Mg10Si3O14(OH)4 (Pnn2) was studied in vdW-DF3-opt2, where its isotropic shear modulus equals 93.3 GPa, its isotropic Young's modulus equals 230 GPa, its isotropic Poisson's ratio equals 0.233, its elastic constant C11 equals 267 GPa, its elastic constant C12 equals 66.5 GPa and its elastic constant C13 equals 91.3 GPa. As measured, Mg10Si3O14(OH)4 (superhydrous B, Pnnm) has a shear modulus of 96.99 GPa (Hill average of single-crystal elastic constants) and a Poisson's ratio of 0.24 (Hill average of single-crystal elastic constants).